Calculations on BaAcPSe (R3m, no. 160) with r²SCAN+rVV10 yield a cell volume per atom of 33.6 A^3/atom. With DFT-r2SCAN, we obtain for LiY₄AgO₈ (Cmmm, no. 65) a m_e*[001] of 0.95 m0 and an electron effective mass along a of 0.95 m0. With DFT-r2SCAN, we obtain for YCrSe₃ (Pnma, no. 62) a CBM effective mass of 1.10 m0. Calculations on TbNiSn (Pnma, no. 62) with DFT-r2SCAN yield a single-crystal elastic constant C44 of 51.5 GPa, a single-crystal elastic constant C55 of 51.6 GPa and a single-crystal elastic constant C66 of 52.6 GPa. With r²SCAN+rVV10, we obtain for K₅CuP₂ (R3̄m, no. 166) an electron effective mass in the ab plane of 0.30 m0 and a m_e*[001] of 0.27 m0. With r²SCAN+rVV10, we obtain for NaH₂SI (Pmma, no. 51) an in-plane electron effective mass of 0.42 m0, an electron DOS mass m_de of 0.37 m0, an electron effective density of states (Nc) at room temperature of 5.7e+18 cm⁻³, a CB1–CB2 separation of 0.54 eV, a m_h* of 1.9 m0 and a hole effective mass parallel to the layers of 2.2 m0. With DFT-r2SCAN, we obtain for Ba₂Sr₃Au₂ (C2/m, no. 12) a mean net atomic charge of Ba from Bader analysis of 0.75 e, a mean net atomic charge of Sr from Bader analysis of 0.84 e and a mean net atomic charge of Au from Bader analysis of -2.01 e. Calculations on Ca4N2Se (Cmcm) with DFT-r2SCAN yield a minimum Ca–N interatomic distance of 2.38 Å and a minimum Ca–Se interatomic distance of 2.83 Å. Calculations on MnSn3(PO4)4 (Pm) with r²SCAN+U yield a mean Mn spin magnetic moment including the spin polarization it induces of 5 μB. With r²SCAN+rVV10, we obtain for Pb₂CdO₂Br₂ (C2/m, no. 12) an effective electron mass at 7° to the a direction of 0.29 m0, an effective mass of electrons along the crystallographic b axis of 0.40 m0 and an effective electron mass at 7° to the ab-plane normal of 1.8 m0. Calculations on CaAl3(BO3)4 (R32) with DFT-r2SCAN yield an E above hull of 44 meV per atom, an energy of cohesion of 6.47 eV atom⁻¹ and a ρ of 3.25 g/cc. Calculations on Ni₂VSe₃ (P2₁/m, no. 11) with r²SCAN+rVV10 yield a DOS at E_F of 0.49 per eV per atom.